First-principles data

| Crystal | Space group | Case | Theory | Remark | Result |
|---|---|---|---|---|---|
| the reaction SiF* → F* + Si* on Si-terminated IrSi(011) (axes b < a < c) | - | - | RPBE//rev-vdW-DF2 | not checked against measurements | Δ$_r$E for separately adsorbed species -0.13 eV |
| polar orthorhombic (Pca21) ZrO$_2$ with Mg on 3.12% of the cation sites and compensating vacancies on 1.56% of the O sites | - | uniform switching through the tetragonal structure, (111) film, ε$_{biax}$ = +1%, one quasirandom Zr$_{31}$MgO$_{63}$ cell | DFT-LDA | the same calculation in r2SCAN+rVV10 missed its lab check; real films switch at far lower fields | theoretical intrinsic coercivity from the steepest slope of the polarization-reversal path, forward 7.4 MV/cm; intrinsic coercive field from the maximum slope of the switching path, backward 6.4 MV/cm |
| tetragonal copper dialuminide | I4/mcm, No. 140 | (211) surface plane, outer planes as cut: Cu/Cu/Al/Al at depths of 0.0/1.2/1.4/1.7 Å, axes: 6.0 × 6.0 × 4.9 Å | optB88-vdW//rev-vdW-DF2 | not checked against measurements | surface energy (at mid-range chemical potentials) 1.55 J/m^2 |
| rutile magnesium fluoride | - | As at the F position, each chemical potential set to the energy per atom of the pure element | rev-vdW-DF2 with HSE06 band edges | an unsure finite-size correction; not checked against measurements | formation energy (E$_F$ = E$_g$/2) 9.75 eV; favoured charge state with the Fermi energy at the middle of the band gap 2 e |
| nitrogen–argon neutral-atom pair in isolation | - | lowest-energy state found, with respect to the isolated atoms | scalar-relativistic Hartree-Fock | not checked against measurements | pair potential V(r) at r = 0.1 Å 9435.1 eV; pair potential V(r) at r = 0.125 Å 6637.8 eV; pair potential V(r) at r = 0.15 Å 4916.7 eV; pair potential V(r) at r = 0.2 Å 2947.6 eV; pair potential V(r) at r = 0.25 Å 1877.5 eV; pair potential V(r) at r = 0.3 Å 1248.1 eV |
| cubic nickel monoaluminide | Pm$\bar{3}$m, No. 221 | Si at the Al position | RPBE + defect scattering theory | not checked against measurements | residual resistivity per atomic percent in the dilute limit 0.758 μΩ cm per at.% |
| beta-silicon nitride | - | interstitial H atom, q = +1 | r²SCAN | such values missed their lab check | ΔE$_B$(N 1s) w.r.t. perfect bulk (initial-state approx., 1 atom, 1.1 Å from defect center) 2.24 eV; ΔE$_B$(N 1s) w.r.t. perfect bulk (initial-state approx., 1 atom, 1.6 Å from defect center) 1.08 eV; initial-state N 1s BE shift vs. the perfect crystal (avg. of 3 atoms, 2.5 Å from defect center) 0.67 eV; initial-state N 1s BE shift vs. the perfect crystal (avg. of 3 atoms, 3.0 Å from defect center) 0.61 eV; ΔE$_B$(N 1s) w.r.t. perfect bulk (initial-state approx., 1 atom, 3.3 Å from defect center) 0.49 eV |
| silicon-I | - | interstitial H atom, defect charge -1, concentration 1e20 cm⁻³, carrier-phonon scattering not included | PBEsol (partly with r²SCAN force constants) + T-matrix and Boltzmann transport | the same calculation in r2SCAN missed its lab check on dopants that give free carriers; from a small supercell, whose images affect the defect strongly | suppression of the phonon thermal conductivity at 300 K 25 %; increase in thermal resistivity at 300 K 2.5 m K/kW |